DFT results

[r²SCAN] orthorhombic Ca₂AgCoN₂ (calcium silver cobalt nitride) in Pmmm: Ag 4d PDOS per atom integrated over occupied states = 9.6, occupied Ag 4d band center relative to the valence band maximum = -4.99 eV, Co 3d PDOS per atom integrated over occupied states = 7.7, occupied Co 3d band center relative to the valence band maximum = -1.93 eV, N 2p PDOS per atom integrated over occupied states = 4.6, occupied N 2p band center relative to the valence band maximum = -3.28 eV
[r²SCAN] monoclinic Sr₅Ba₂B₄S₁₃ in C2/c: Ba 5p PDOS per atom integrated over occupied states = 6.0, occupied Ba 5p band center relative to the valence band maximum = -11.92 eV, B 2p PDOS per atom integrated over occupied states = 2.4, S 3p PDOS per atom integrated over occupied states = 4.9, occupied S 3p band center relative to the valence band maximum = -1.85 eV
[r²SCAN] CoAl6Si2 in P-62m: Co 3d PDOS per atom integrated over occupied states = 8.1, centroid of the occupied Co 3d PDOS (EF = 0) = -2.15 eV, Al 3p PDOS per atom integrated over occupied states = 2.0, centroid of the occupied Al 3p PDOS (EF = 0) = -4.86 eV, Si 3p PDOS per atom integrated over occupied states = 3.1, centroid of the occupied Si 3p PDOS (EF = 0) = -3.86 eV
[r²SCAN] CmMo2O7F in P2/c: Cm 6d electron count per atom (filled states) = 1.0, occupied Cm 6d band center relative to the VBM = -3.89 eV, Cm 5f electron count per atom (filled states) = 7.1, occupied Cm 5f band center relative to the VBM = -0.48 eV, Mo 4d PDOS per atom integrated over occupied states = 3.4, occupied Mo 4d band center relative to the valence band maximum = -4.59 eV
[r²SCAN] hexagonal intermetallic Ba₃Zn₃Bi in P6₃/m: Bi 6p PDOS per atom integrated over occupied states = 4.9, centroid of the occupied Bi 6p PDOS (EF = 0) = -1.71 eV
[r²SCAN] rhombohedral K₃Tl₃PtO₈ (potassium thallium platinum oxide) in R3̄m: Pt 5d PDOS per atom integrated over occupied states = 7.6, occupied Pt 5d band center relative to the valence band maximum = -3.41 eV, O 2p PDOS per atom integrated over occupied states = 4.9, occupied O 2p band center relative to the valence band maximum = -2.49 eV
[r²SCAN] tetragonal Sr₆BP₅O₂₀ in I4̄c2: B 2p PDOS per atom integrated over occupied states = 1.1, occupied B 2p band center relative to the valence band maximum = -7.13 eV, P 3p PDOS per atom integrated over occupied states = 1.1, occupied P 3p band center relative to the valence band maximum = -4.61 eV, O 2p PDOS per atom integrated over occupied states = 5.1, occupied O 2p band center relative to the valence band maximum = -2.50 eV
[r²SCAN+rVV10] orthorhombic BaHgSnSe₄ (barium mercury tin selenide) in Ama2: Sn 5p PDOS per atom integrated over occupied states = 2.1, Se 4p PDOS per atom integrated over occupied states = 4.8, occupied Se 4p band center relative to the valence band maximum = -1.77 eV
[r²SCAN] orthorhombic intermetallic TiCrFe in Amm2: Ti 3d PDOS per atom integrated over occupied states = 2.8, centroid of the occupied Ti 3d PDOS (EF = 0) = -1.76 eV, Cr 3d PDOS per atom integrated over occupied states = 5.3, centroid of the occupied Cr 3d PDOS (EF = 0) = -1.98 eV, Fe 3d PDOS per atom integrated over occupied states = 6.8, centroid of the occupied Fe 3d PDOS (EF = 0) = -2.61 eV
[r²SCAN] Ag3SeF in P21/c: Ag 4d PDOS per atom integrated over occupied states = 9.8, occupied Ag 4d band center relative to the valence band maximum = -3.38 eV, Se 4p PDOS per atom integrated over occupied states = 4.8, occupied Se 4p band center relative to the valence band maximum = -2.89 eV, F 2p PDOS per atom integrated over occupied states = 5.7, occupied F 2p band center relative to the valence band maximum = -3.97 eV
[r²SCAN] tetragonal intermetallic Ag₄Au₅Al in P4/mmm: Ag 4d PDOS per atom integrated over occupied states = 9.9, centroid of the occupied Ag 4d PDOS (EF = 0) = -4.61 eV, Au 5d PDOS per atom integrated over occupied states = 9.7, centroid of the occupied Au 5d PDOS (EF = 0) = -4.73 eV, Al 3p PDOS per atom integrated over occupied states = 2.5, centroid of the occupied Al 3p PDOS (EF = 0) = -5.17 eV
[r²SCAN+rVV10] Rb5NbS4Cl2 in Amm2: Rb 4p PDOS per atom integrated over occupied states = 6.0, occupied Rb 4p band center relative to the valence band maximum = -10.01 eV, Nb 4d PDOS per atom integrated over occupied states = 3.8, S 3p PDOS per atom integrated over occupied states = 4.9, occupied S 3p band center relative to the valence band maximum = -1.24 eV, Cl 3p PDOS per atom integrated over occupied states = 5.8